Simulation summary

Hf6IrSb2 [P31m], In substituting for Sb, 1 in 6
functional: r²SCAN+SOC
remark: doubtful: it includes the strain energy of another functional's geometry
substitutional energy: 1.3 eV

LaAgO [No. 129], (100) surface, film thickness 12.0 Å
functional: MS0
remark: doubtful
electron work function: 2.1 eV